Simulation summary

* amorphous InGaZnO4, Ga atom (bonded to 5 O; 3.49 Å from the defect) at interstitial H (charge -1; as a hydroxyl; nearest metals Zn at 2.2 Å, Zn at 2.3 Å, Ga at 2.4 Å, In at 2.7 Å and In at 3.0 Å): r²SCAN (remark: not checked against measurements; a learned potential made the glass; it may ionize in a larger cell; metals trap two of the electrons, and in HSE06 such forms are almost never as stable as charge +1; includes a lasting rearrangement of the glass; without the cell's charged background, about 0.2 eV higher per unit of positive charge; with the core hole its sign may differ) initial-state ΔBE(Ga 1s) vs. the Ga mean in the defect-free film -0.08 eV, initial-state Ga 1s core-level binding energy shift relative to the same atom in the defect-free structure -0.12 eV